Calculated properties

r2SCAN+rVV10 run on SnHgAg2Te4 in I-42m, No. 121 finished: average volume per atom = 33 A^3/atom
DFT (r2SCAN) run on MoTa3 in Fm-3m, No. 225 finished: average volume per atom = 17 A^3/atom
DFT (r2SCAN) run on RuBa2O5 in I4mm, No. 107 finished: average volume per atom = 17 A^3/atom
r2SCAN+rVV10 run on rhombohedral indium monoselenide finished: average volume per atom = 29 A^3/atom
hybrid DFT (HSE06) run on ZnSnF4 in P-1 finished: average volume per atom = 14 A^3/atom
DFT (r2SCAN) run on BeCdSi2As4 in I-4 finished: average volume per atom = 21 A^3/atom
DFT (r2SCAN) run on SrRu2O6 in P-31m finished: average volume per atom = 14 A^3/atom
r2SCAN+rVV10 run on V3RbO8 in P21/m, No. 11 finished: average volume per atom = 13 A^3/atom
r2SCAN+rVV10 run on Al3Se4 in P-43m, No. 215 finished: average volume per atom = 24 A^3/atom
r2SCAN+U run on MoCu2O4 in I41/amd, No. 141 finished: average volume per atom = 15 A^3/atom
DFT (PBEsol) run on Ni3MgSi2 in Imm2, No. 44 finished: average volume per atom = 13 A^3/atom
DFT (r2SCAN) run on Ga4SrLi in P6/mmm, No. 191 finished: average volume per atom = 20 A^3/atom
r2SCAN+rVV10 run on PbGeTe2 in Pm, No. 6 finished: average volume per atom = 32 A^3/atom
hybrid DFT (HSE06) run on Al2Cu2TeSe3 in C2, No. 5 finished: average volume per atom = 23 A^3/atom
hybrid DFT (HSE06) run on SnIn2ZnO6 in R3, No. 146 finished: average volume per atom = 12 A^3/atom
DFT (r2SCAN) run on SnAl2Te in I-42d, No. 122 finished: average volume per atom = 30 A^3/atom
DFT (r2SCAN) run on BaLaO in P4/nmm finished: average volume per atom = 39 A^3/atom
r2SCAN+rVV10 run on Ca2PBr in R-3m finished: average volume per atom = 27 A^3/atom
r2SCANh run on VLuO3 perovskite finished: average volume per atom = 11 A^3/atom
r2SCAN+rVV10 run on InLa2Sb4 in P-4m2, No. 115 finished: average volume per atom = 31 A^3/atom
DFT (r2SCAN) run on SnPt7Ge2 in I4/mmm, No. 139 finished: average volume per atom = 16 A^3/atom
DFT (r2SCAN) run on NiLa3Si3 in Imm2, No. 44 finished: average volume per atom = 24 A^3/atom
r2SCAN+rVV10 run on Mo4ZrMgK2O16 in C2/m, No. 12 finished: average volume per atom = 17 A^3/atom
vdW-DF3-opt2 run on ZnBa2 in I4/mmm, No. 139 finished: average volume per atom = 41 A^3/atom